- Hf3CrAl3Ge2 (P-62m): r²SCAN plasma frequency ω_p 2.28 eV, Fermi velocity v_F (rms) 2.11 ×10⁵ m/s, product of electrical resistivity ρ and carrier mean free path λ 23.6 ×10⁻¹⁶ Ω m², min. plasma freq. 2.23 eV, ħω_p (max) 2.38 eV, ρ × λ (best axis) 19.7 ×10⁻¹⁶ Ω m²
- ordered K1.5Na0.5WO4 (C2/c, #15): r²SCAN m_h* (3° from a*) 8.1 m_e, hole effective mass along the b axis 10 m_e